ωB97X-D3(BJ) predicts that the gas-phase protolysis TiI4 + HBr → TiBrI3 + HI has an internuclear separation of the reacting Ti–I bond in the first reactant of 2.49 angstrom, a Mayer bond order of the first reactant's reacting titanium–iodine bond of 1.33, a q(Ti) (Hirshfeld, reactant 1) of 0.17 e, a separation between the H and Br atoms of the second reactant's reacting bond of 1.42 angstrom and a MBO of the reacting H–Br bond in reactant 2 of 0.99.
ωB97X-D3(BJ) gives the ligand redistribution Ti(CH3)Cl3(g) + SiH2I2(g) → Ti(CH3)Cl2I(g) + SiH2ClI(g) a length of the newly formed Ti–I bond in the first product of 2.52 angstrom, a Ti–I Mayer bond order in the first product (new bond) of 1.22, a Ti Hirshfeld charge (first product) of 0.39 e, a r(Si–Cl) for the bond formed in the second product of 2.04 angstrom, a Si–Cl Mayer bond order in the second product (new bond) of 1.18 and a Hirshfeld charge on Si in the second product of 0.30 e.